wurtzite gallium nitride, gallium vacancy next to a substitutional silicon impurity at the gallium site, charge 0, spin 1, about C1 symmetry, nucleus: Ga with 4 N at 1.93 to 1.95 Å, 3.89 Å from the atom with the most spin by DD-PBE0 on HSE06 geometries (remark: the ground state is unsure; the isotropic part lacks core polarization) → isotropic ⁶⁹Ga hyperfine coupling a -46.0 MHz, axial ⁶⁹Ga hyperfine coupling b (A∥ = a + 2b) 1.75 MHz
beta-gallium oxide, substitutional manganese impurity at the gallium site, charge 0, spin 2, on the Ga site with 6 O at a mean 2.00 Å, about C1 symmetry, nucleus: Ga with 4 O at 1.83 to 1.87 Å, 3.31 Å from the atom with the most spin by DD-PBE0 on HSE06 geometries (remark: the isotropic part lacks core polarization) → isotropic ⁶⁹Ga hyperfine coupling a 8.76 MHz, axial ⁶⁹Ga hyperfine coupling b (A∥ = a + 2b) 0.71 MHz
IGZO in P2/m, zinc vacancy next to a substitutional aluminum impurity at the gallium site, Ga and Zn ordered in rows, charge -1, spin 1/2, about C1 symmetry, nucleus: Ga with 5 O at 1.87 to 2.15 Å, 1.9 Å from the atom with the most spin by DD-PBE0 on HSE06 geometries (remark: this charge is never the stable one; the isotropic part lacks core polarization) → isotropic ⁶⁹Ga hyperfine coupling a -95.9 MHz, axial ⁶⁹Ga hyperfine coupling b (A∥ = a + 2b) -1.08 MHz